Simulation summary

* Zr$_{2}$CCl [R$\bar{3}$m]: r2SCAN+rVV10 mass per unit volume 5.83 g cm⁻³, ΔE vs. competing phases 169 meV per atom, E$_{coh}$ per atom 6.48 eV/atom, total density of states (TDOS) at E$_{F}$ 0.59 per eV per atom
* HgCd$_{3}$Se$_{4}$ [P$\bar{4}$3m]: r2SCAN+rVV10 mass per unit volume 6.20 g cm⁻³, ΔE vs. competing phases 9 meV per atom, E$_{coh}$ per atom 2.53 eV/atom
* Ga2MoO6 [P42/mnm]: r2SCAN+rVV10 mass per unit volume 5.97 g cm⁻³, ΔE vs. competing phases 53 meV per atom, E$_{coh}$ per atom 5.31 eV/atom
* CuSe [P-3m1]: r²SCAN mass per unit volume 6.02 g cm⁻³, ΔE vs. competing phases -21 meV per atom, E$_{coh}$ per atom 3.42 eV/atom, total density of states (TDOS) at E$_{F}$ 0.52 per eV per atom [observed: CuSe (P63/mmc): density 5.99 g/cm³ (298 K), cohesive energy 3.12 eV per atom (heats of formation)]
* Ge$_{5}$Si [Cmc2$_{1}$]: r²SCAN mass per unit volume 4.86 g cm⁻³, ΔE vs. competing phases 21 meV per atom, E$_{coh}$ per atom 3.99 eV/atom
* RhPtSb$_{2}$ [P$\bar{6}$m2]: OFR2 mass per unit volume 11.41 g cm⁻³, total density of states (TDOS) at E$_{F}$ 0.45 per eV per atom
* Ce$_{15}$Cu$_{2}$O$_{32}$ [I4/mmm]: r2SCAN+U mass per unit volume 7.03 g cm⁻³, ΔE vs. competing phases 28 meV per atom
* KAg$_{3}$Se$_{2}$ [Fd$\bar{3}$m]: r²SCAN mass per unit volume 5.56 g cm⁻³, ΔE vs. competing phases 23 meV per atom, E$_{coh}$ per atom 2.91 eV/atom
* CsAuU$_{2}$V$_{2}$O$_{12}$ [Pc]: r²SCAN mass per unit volume 5.66 g cm⁻³, E$_{coh}$ per atom 5.91 eV/atom
* beta-Ta [P42/mnm]: r²SCAN mass per unit volume 16.30 g cm⁻³, ΔE vs. competing phases -10 meV per atom, E$_{coh}$ per atom 7.97 eV/atom, total density of states (TDOS) at E$_{F}$ 0.69 per eV per atom [observed: density 16.326 g/cm³ (β); Ta (Im-3m): cohesive energy 186.9 kcal/mol]
* Ca2Rh2In [Immm]: r²SCAN mass per unit volume 6.08 g cm⁻³, ΔE vs. competing phases -37 meV per atom, E$_{coh}$ per atom 4.06 eV/atom, total density of states (TDOS) at E$_{F}$ 0.33 per eV per atom
* WSi$_{2}$O$_{6}$ [C2/c]: r2SCAN+U mass per unit volume 4.93 g cm⁻³, ΔE vs. competing phases 72 meV per atom
* FePd [P2/m]: r²SCAN mass per unit volume 9.80 g cm⁻³, ΔE vs. competing phases 47 meV per atom, E$_{coh}$ per atom 4.46 eV/atom, total density of states (TDOS) at E$_{F}$ 0.63 per eV per atom
* Zn$_{24}$Se$_{6}$S$_{17}$ [Pm]: r²SCAN mass per unit volume 4.51 g cm⁻³, ΔE vs. competing phases 35 meV per atom, E$_{coh}$ per atom 3.04 eV/atom
* MgRuSi [Fdd2]: r²SCAN mass per unit volume 6.11 g cm⁻³, ΔE vs. competing phases 185 meV per atom, E$_{coh}$ per atom 4.56 eV/atom
* NaBa$_{2}$Sr$_{2}$SiS$_{4}$ [P$\bar{4}$2m]: r²SCAN mass per unit volume 3.53 g cm⁻³, ΔE vs. competing phases 57 meV per atom, E$_{coh}$ per atom 4.44 eV/atom
* RbBa$_{7}$Sc$_{4}$Nb$_{4}$O$_{24}$ [P$\bar{4}$3m]: PBEsol mass per unit volume 5.99 g cm⁻³, ΔE vs. competing phases 20 meV per atom, total density of states (TDOS) at E$_{F}$ 0.36 per eV per atom
* Ac$_{5}$Si$_{3}$ [P6$_{3}$/mcm]: r²SCAN mass per unit volume 7.38 g cm⁻³, ΔE vs. competing phases 53 meV per atom, E$_{coh}$ per atom 4.47 eV/atom, total density of states (TDOS) at E$_{F}$ 0.80 per eV per atom
* HfTeSe [C2/m]: r2SCAN+rVV10 mass per unit volume 7.53 g cm⁻³, E$_{coh}$ per atom 5.22 eV/atom
* Ca$_{7}$Bi$_{2}$S$_{10}$ [P$\bar{1}$]: r²SCAN mass per unit volume 3.63 g cm⁻³, ΔE vs. competing phases 49 meV per atom, E$_{coh}$ per atom 4.44 eV/atom
* Zr$_{2}$SbN$_{2}$ [P6$_{3}$/mmc]: r²SCAN mass per unit volume 6.54 g cm⁻³, ΔE vs. competing phases 101 meV per atom, E$_{coh}$ per atom 6.16 eV/atom, total density of states (TDOS) at E$_{F}$ 0.27 per eV per atom
* BaV4Sb2O16 [P-3]: r2SCAN+rVV10 mass per unit volume 4.17 g cm⁻³, E$_{coh}$ per atom 5.50 eV/atom
* RhPt$_{6}$Ge [Cmcm]: r²SCAN mass per unit volume 17.98 g cm⁻³, ΔE vs. competing phases 36 meV per atom, E$_{coh}$ per atom 5.58 eV/atom, total density of states (TDOS) at E$_{F}$ 1.15 per eV per atom
* CuSb [P6$_{3}$/mmc]: PBEsol mass per unit volume 8.17 g cm⁻³, total density of states (TDOS) at E$_{F}$ 0.46 per eV per atom
* Ac$_{2}$Al$_{9}$ [Cmcm]: r²SCAN mass per unit volume 4.80 g cm⁻³, ΔE vs. competing phases 17 meV per atom, E$_{coh}$ per atom 3.88 eV/atom, total density of states (TDOS) at E$_{F}$ 0.38 per eV per atom
* K$_{2}$Sr$_{2}$Mg$_{5}$TiSb$_{8}$O$_{30}$ [P3]: r²SCAN mass per unit volume 4.92 g cm⁻³, ΔE vs. competing phases 32 meV per atom, E$_{coh}$ per atom 4.76 eV/atom
* Mn4Rh3Te4 [Pmm2]: r²SCAN mass per unit volume 7.33 g cm⁻³, ΔE vs. competing phases 184 meV per atom, E$_{coh}$ per atom 3.80 eV/atom, total density of states (TDOS) at E$_{F}$ 0.60 per eV per atom
* Ni2PtIrO8 [Cmmm]: r²SCAN mass per unit volume 8.60 g cm⁻³, E$_{coh}$ per atom 4.58 eV/atom, total density of states (TDOS) at E$_{F}$ 0.242 per eV per atom
* Hf$_{2}$Pt$_{2}$In [P4$_{2}$/mnm]: r²SCAN mass per unit volume 15.02 g cm⁻³, ΔE vs. competing phases -26 meV per atom, E$_{coh}$ per atom 6.33 eV/atom, total density of states (TDOS) at E$_{F}$ 0.46 per eV per atom
* Pb$_{6}$Y$_{2}$HfSn$_{2}$Te$_{13}$ [P$\bar{1}$]: r2SCAN+rVV10 mass per unit volume 7.02 g cm⁻³, ΔE vs. competing phases 39 meV per atom, E$_{coh}$ per atom 3.79 eV/atom
* Bi$_{3}$In$_{3}$Se$_{8}$ [R$\bar{3}$m]: r2SCAN+rVV10 mass per unit volume 6.35 g cm⁻³, ΔE vs. competing phases 89 meV per atom, E$_{coh}$ per atom 3.12 eV/atom, total density of states (TDOS) at E$_{F}$ 0.21 per eV per atom
* Cs4Bi2O5 [P-1]: r2SCAN+rVV10 mass per unit volume 6.10 g cm⁻³, ΔE vs. competing phases 25 meV per atom, E$_{coh}$ per atom 3.55 eV/atom